{"formula": "TiN(111), with a full layer of O in the places of the next N, and H on one O in three, carrying the product of O-H* + RuO4 → O* and (RuO4·H)*", "case": "reaction RuO3(OH)* + H2 → RuHO2(OH)2*, 0.93 nm² cell", "xc": "rev-vdW-DF2//r²SCAN+rVV10", "remark": "not checked against measurements; a structure isn't fully relaxed; includes a rearrangement of the surface; the adsorbed molecule has a nearly broken bond; the reference surface relaxed to a lower form", "Ea from the adsorbed state [eV]": 1.14}
{"formula": "amorphous In-Ga oxide (In:Ga = 2:1)", "case": "O atom (bonded to 2 In and 1 Ga at 1.83 to 2.15 Å), defect-free, quenched sample 1", "xc": "LAK on r²SCAN geometries", "remark": "such values missed their lab check; a learned potential made the glass", "¹⁷O QCC (C_Q) [MHz]": 4.87}
{"formula": "gaseous CH3CHCH2", "case": "p = 10 Pa, p(N2) = 100 Pa", "xc": "unimolecular rate theory on ωB97M(2)//PBE0-D3(BJ)", "remark": "the same calculation in ωB97M-V missed its lab check on main-group rates; faster routes may be missing", "log10 of the upper limit to the total single-step unimolecular decomposition rate in s⁻¹ at 100 °C": -35.3, "log10 of the upper limit to the total single-step unimolecular decomposition rate in s⁻¹ at 200 °C": -24.3, "log10 of the upper limit to the total single-step unimolecular decomposition rate in s⁻¹ at 300 °C": -17.2, "log10 of the upper limit to the total single-step unimolecular decomposition rate in s⁻¹ at 400 °C": -12.2, "lower-limit temperature for total one-step unimolecular decomposition at 0.01 s⁻¹ [°C]": 770}
{"formula": "5-layer stack of WS2 in AbA BcB CaC BcB AbA stacking", "case": "stacking listed bottom to top, anions in uppercase", "xc": "r²SCAN+rVV10", "vertical distance between the adjacent surface atomic planes of layers 1 and 2, counted from the bottom [angstrom]": 3.131, "vertical distance between the adjacent surface atomic planes of layers 2 and 3, counted from the bottom [angstrom]": 3.121, "vertical distance between the adjacent surface atomic planes of layers 3 and 4, counted from the bottom [angstrom]": 3.121, "vertical distance between the adjacent surface atomic planes of layers 4 and 5, counted from the bottom [angstrom]": 3.131}
{"formula": "hydroxylated (101) surface of α-cristobalite SiO2, 4.9 OH nm⁻², all single silanols", "case": "reaction O-MoCl4* + HCOOH → O-MoCl3(O2CH)* + HCl (co-reactant's ligand exchange; following O-H* + MoCl5 → O-MoCl4* + HCl; the grafted Mo is bonded to one O of the surface), 1.63 nm² surface cell", "xc": "rev-vdW-DF2//r²SCAN+rVV10", "remark": "not checked against measurements; includes a rearrangement after desorption", "energy of desorption of the gaseous product [eV]": 0.04}
{"formula": "AlBr2I adsorbed on Al-terminated Al3Ti(110)", "xc": "r²SCAN+rVV10//rev-vdW-DF2", "remark": "the same calculation in rev-vdW-DF2 missed its lab check on binding energies", "Gibbs adsorption energy within the harmonic approximation at 200 °C and 10 Pa [eV]": -0.98, "Gibbs adsorption energy within the harmonic approximation at 300 °C and 10 Pa [eV]": -0.71, "Gibbs adsorption energy within the harmonic approximation at 400 °C and 10 Pa [eV]": -0.44}
{"formula": "loss of one F atom from adsorbed RuOF2 to the Ru(0001) surface, leaving RuOF* and F*", "xc": "RPBE//rev-vdW-DF2", "remark": "this method puts whole depositions too far uphill", "ΔEr (each adsorbed species calculated separately) [eV]": -0.27}
{"formula": "interstitial O at the (112)[1-10] symmetric tilt grain boundary in θ-CuAl2", "case": "one solute atom per 0.83 nm²", "xc": "r2SCAN meta-GGA", "remark": "not checked against measurements; the fracture surfaces are metastable", "effect of solute on work of separation, per solute atom, Rice-Wang (positive = cohesion-enhancing, negative = embrittling), ground-state solute site on either fracture surface [eV]": -0.14, "areal change in separation energy caused by the solute, for the most favorable site on either fracture surface [J/m²]": -0.03, "FS segregation energy of the solute from an interstitial site in bulk CuAl2, minimum-energy site on either fracture surface (negative = bound) [eV]": -0.34}
{"formula": "Br atom loss from gaseous FeBr(CO)3 to form Fe(CO)3", "xc": "B2GP-PLYP-D3(BJ)//ωB97X-D3(BJ)", "remark": "not checked against measurements; a ground state's spin is unsure; spin-contaminated", "ΔE_diss(0 K) [eV]": 3.09}
{"formula": "rutile tin dioxide", "case": "Li-on-Sn substitution, charge state -3, free-carrier scattering neglected, defect concentration 1 × 10²⁰ cm⁻³, T = 300 K, RTA", "xc": "PBEsol (partly with r²SCAN force constants) + T-matrix and Boltzmann transport", "remark": "the same calculation in r2SCAN missed its lab check on dopants that give free carriers; the defect's scattering is probably a little low", "phonon frequency at 50% cumulative lattice thermal conductivity [THz]": 2.3, "phonon mean free path at 50% cumulative thermal conductivity [nm]": 58}
{"formula": "amorphous ternary oxide containing indium and zinc in a mole ratio of 1 to 2", "case": "O atom (of a hydroxyl; neighbours Zn at 1.98 Å (which has 4 O), Zn at 2.12 Å (4 O), In at 2.57 Å (6 O); H at 0.973 Å; 0.97 Å from the defect) at interstitial H (charge -1; as a hydroxyl; nearest metals Zn at 2.5 Å, Zn at 2.5 Å, Zn at 2.7 Å, In at 2.9 Å and Zn at 3.1 Å)", "xc": "HSE06 on r²SCAN geometries", "remark": "such values missed their lab check; a learned potential made the glass; it may ionize in a larger cell; metals trap two of the electrons, and in HSE06 such forms are almost never as stable as charge +1; includes a lasting rearrangement of the glass", "¹⁷O QCC (C_Q) [MHz]": -6.17, "asymmetry parameter η of the electric field gradient tensor": 0.55}
{"formula": "unpassivated silicon (100) in the p(2×2) tilted-dimer structure", "case": "Cl atom (bonded to Si of the surface) of reacted SiCl4 (split into Cl3Si (on Si) and Cl (on Si)), θ = 0.85 nm⁻²", "xc": "r²SCAN ΔSCF on r²SCAN+rVV10 geometries", "remark": "its lab check passed, but had no case like this; other products may be lower", "chlorine 2p3/2 ionisation energy referred to the adsorbate-free surface's vacuum level after calibration against a single measured line [eV]": 203.99}
{"formula": "Cu2O", "sg": "Pn-3m", "case": "interstitial Cl, with the pure elements as reservoirs", "xc": "HSE06 hybrid DFT", "remark": "a lower state may be missing; not checked against measurements", "formation energy (EF = Eg/2) [eV]": 1.70, "most stable charge state with the Fermi level at midgap [e]": -1, "formation energy in the 0 charge state with the Fermi level at the valence band maximum [eV]": 1.77, "formation energy in the -1 charge state with the Fermi level at the valence band maximum [eV]": 2.72}
{"formula": "amorphous ternary oxide containing gallium and zinc in a mole ratio of 1 to 5", "case": "O atom (neighbours Ga at 1.85 Å (which has 3 O), Zn at 1.97 Å (4 O), Zn at 2.03 Å (4 O), Zn at 2.04 Å (4 O); 2.83 Å from the defect) at an O vacancy (charge +1; the missing O was bonded to 1 Ga and 2 Zn; nearest metals Ga at 1.7 Å, Zn at 1.9 Å, Zn at 2.0 Å, Ga at 3.1 Å and Zn at 3.2 Å)", "xc": "HSE06 on r²SCAN geometries", "remark": "a learned potential made the glass; this form is never the stable one in HSE06", "l = 0 component of the spin population in the atom's PAW augmentation sphere [electrons]": 0.005, "p-orbital spin population in the atom's PAW sphere [electrons]": 0.046}
{"formula": "zirconium nitride", "sg": "Fm-3m, cubic", "case": "unsupported (111) film with a thickness of 1.72 nm, made, 13-atomic-layer slab with two Zr-terminated surfaces", "xc": "RPBE on rescaled r²SCAN geometries", "remark": "functionals differ widely on its moments", "Fermi-level DOS per atom [states/(eV atom)]": 0.434}
{"formula": "hydroxylated monoclinic ZrO2(-111), with 4.5 bridging OH per nm²", "case": "Si atom (bonded to N and 3 C) of intact adsorbed SiMe3(NMe2), coverage 0.75 per nm²", "xc": "r²SCAN on r²SCAN+rVV10 geometries", "remark": "a bond of the surface opens", "ground-state Bader charge of Si [e]": 2.85, "Si Bader charge (core-hole state, incl. hole charge) [e]": 2.04, "Bader electrons gained by the adsorbate upon core-hole creation (overestimates the charge transfer)": 0.11}
{"formula": "the gas-phase dissociative electron attachment e⁻ + Ta(NtBu)Br2 → Ta(NtBu)Br + Br⁻", "xc": "B2GP-PLYP-D3(BJ)//ωB97X-D3(BJ)", "remark": "not checked against measurements; a ground state's spin is unsure", "0 K thermochemical threshold energy [eV]": 1.52}
{"formula": "AlCpCl2 adsorbed on Al/Rh-terminated RhAl(110)", "xc": "detailed balance with unit sticking on rev-vdW-DF2", "remark": "this method missed its lab check on binding energies", "log10(kd/s⁻¹) for desorption at 200 °C": -9.6, "log10(kd/s⁻¹) for desorption at 300 °C": -4.6, "log10(kd/s⁻¹) for desorption at 400 °C": -1.2}
{"formula": "exchange reaction NbF5(g) + Al(C2H5)3(g) → Nb(C2H5)F4(g) + Al(C2H5)2F(g)", "xc": "PBE0-D3(BJ)//ωB97X-D3(BJ)", "remark": "not checked against measurements", "ΔH_rxn at 298 K [kJ/mol]": -51.8}
{"formula": "sigma-AlTa2", "xc": "RPBE//rev-vdW-DF2", "enthalpy of formation at 298 K (harmonic approximation) [eV atom⁻¹]": -0.250}
{"formula": "reactant complex of the gas-phase abstraction Ru(cymene)(tmm) + OH → Ru(cyclo[C(C(CH3)2)CHCHC(CH3)CHCH])(tmm) + H2O", "case": "doublet; cymene: p-cymene, tmm: trimethylenemethane", "xc": "PBE0-D3(BJ)//ωB97X-D3(BJ)", "remark": "not checked against measurements", "ΔH_298 with respect to the isolated reactants [kJ/mol]": -139.8}
{"formula": "gas-phase DEA reaction HfF3(NH2) + e⁻ → HfF2(NH2)⁻ + F", "xc": "r²SCAN-D4//ωB97X-D3(BJ)", "remark": "not checked against measurements", "0 K thermochemical threshold energy [eV]": 6.28}
{"formula": "gaseous Ir(acac)(CO)2⁺", "case": "doublet, cation of: (acetylacetonato)dicarbonyliridium", "xc": "ωB97X-D3(BJ)", "central atom–ligand distance d(Ir–O) [angstrom]": 1.996, "central atom–ligand distance d(Ir–C) [angstrom]": 1.933, "∠C–Ir–C [°]": 93, "C-Ir-O bond angle (min.) [°]": 88, "max. bond angle C-Ir-O [°]": 179, "∠O–Ir–O [°]": 91}
{"formula": "MoF4 adsorbed on Si-terminated Mo3Si(110)", "xc": "rev-vdW-DF2", "remark": "a bond is so stretched that an adsorbate may be little more than its pieces", "ΔE_ZPE upon adsorption [eV]": 0.05, "net atoms-in-molecules (AIM) charge of the adsorbate [e]": -1.98, "work function change upon adsorption at one adsorbate per 1.35 nm² [eV]": 0.79, "largest harmonic frequency of the adsorbed species [1/cm]": 608}